With r2SCAN meta-GGA, we obtain for LuAP (121) (space group Imma) (terminated by 2 O, with O beneath) an E − E$_{VBM}$ of occupied surface states of 0.39 eV, an empty surface state depth below E$_C$ of 0.31 eV and a mean of the two principal surface stresses (tension positive) of 2.6 N/m. With r2SCAN meta-GGA, we obtain for Sr$_2$MnO$_3$Cl (001) (space group P4/nmm) (Cl-terminated, with Sr beneath) a sphere-integrated magnetisation of the outermost manganese atoms of 3.26 Bohr magnetons. With r2SCAN meta-GGA, we obtain for lanthanum diphosphide (space group Cc) a formation energy from the elements of -1.27 eV per atom. Calculations on CoBi$_3$ (001) (space group P2$_1$/c) (Bi-terminated, with Bi and CoBi beneath) with r²SCAN+rVV10 yield a WF of 3.93 eV.